Computed values

| crystal | space group | functional | remark | magnetic moment [μ_B/atom] |
|---|---|---|---|---|
| Tl₂SiTe₃ | P2₁/c, #14 | r²SCAN+rVV10 | - | 0.0 |
| Ti₂Sn₃O₁₀ | Pca2₁, #29 | r2SCAN | - | 0.0 |
| ordered Hf₀.₈₇₅Ti₀.₁₂₅O₂ | P1, #1 | r2SCAN | - | 0.0 |
| BeMo₃Se₄ | P1, #1 | r2SCAN | - | 0.0 |
| manganese carbodiimide | I4̄2d, #122 | r2SCAN | - | 0.0 |
| titanium(IV) nitrate | P2₁/c, #14 | r²SCAN+rVV10 | - | 0.0 |
| PrNdW₂N₆ | P2₁/m, #11 | r²SCANh | 4f moments left out | 0.0 |
| BeSi₃H₆ | P1̄, #2 | r2SCAN | - | 0.0 |
| Ca6La6ScGa12Hf6SbO48 | R-3 | r²SCANh | - | 0.0 |
| Sn₄Sb | P3̄m1, #164 | r2SCAN | - | 0.0 |
| Mo₂Si₂O₇ | C2/m, #12 | r²SCAN+U | - | 0.0 |
| Sc₈OsIr₇ | Pm3̄m, #221 | r2SCAN | - | 0.0 |
| Na₇YSeS | P3m1, #156 | r2SCAN | - | 0.0 |
| Ta₃Ge | Pnma, #62 | r2SCAN | - | 0.0 |
| Bi₆PoO₁₂ | R3̄, #148 | r2SCAN | - | 0.0 |
| Mg₃AlHfTi₃N₈ | R3̄m, #166 | r2SCAN | - | 0.0 |
| W₂SiS₆ | P3̄m1, #164 | r²SCAN+rVV10 | - | 0.0 |
| CsTaN2 | I-42d | r2SCAN | - | 0.0 |
| CsNbMoTe4 | Pbcm | HSE06 | - | 0.0 |
| Fe2TaW3O12 | P-1 | r2SCAN | the magnetic order is undecided | 0.4 |
| tetragonal chromium monoboride | - | r2SCAN | the magnetic order is undecided | 0.0 |
| InSn | I4₁md, #109 | PBEsol | - | 0.0 |
| BaC₇ | Cmmm, #65 | r2SCAN | - | 0.0 |
| tetragonal double perovskite Sr₂GaSbO₆ | - | HSE06 | - | 0.0 |
| layered lithium cobalt oxide | R3̄m, #166 | r2SCAN | - | 0.0 |
| W4MoReO16F2 | C2/m | r2SCAN | - | 0.0 |
| MnTi2O5 | P-1 | r²SCAN+U | - | 0.0 |
| Al₂SnO₅ | Pbam, #55 | r2SCAN | - | 0.0 |
| TiGe₇O₁₆ | Fmmm, #69 | r2SCAN | - | 0.0 |
| BaLaY3Si3O13 | P-3 | r2SCAN | - | 0.0 |
| Sc₂HfO₅ | C2/c, #15 | r2SCAN | - | 0.0 |
| half-Heusler MgAuSn | F4̄3m, #216 | PBEsol | - | 0.0 |